Calculated properties

## trigonal Cd₃S₂Te (P3m1), -3% equibiaxial strain in (0001)
PBE results
energy relative to the unstrained cell: 14.27 meV/atom
mean in-plane stress, positive in tension: -2.587 GPa

## rhombohedral ScGaN₂ (R3̄m), +1% biaxial strain in (101̄0), no Poisson relaxation
r²SCAN results
energy relative to the unstrained cell: 3.329 meV/atom
mean in-plane stress, positive in tension: 5.247 GPa

## trigonal Sn₂Si₄C₅Ge (P3m1), +2% equibiaxial strain in (0001)
rev-vdW-DF2 results
energy relative to the unstrained cell: 12.41 meV/atom
mean in-plane stress, positive in tension: 6.833 GPa

## monoclinic Ga₄PAsSb₂ (Pm), -1.2% strain applied along the [100] axis
r²SCAN results
energy relative to the unstrained cell: 0.903 meV/atom
uniaxial stress, positive in tension: -0.900 GPa